Crystal & Space group & Theory & Electron effective mass [electron masses] \\
\hline
ordered In$_{0.5}$Ga$_{0.5}$S & P-6m2 & RPBE & 0.18 \\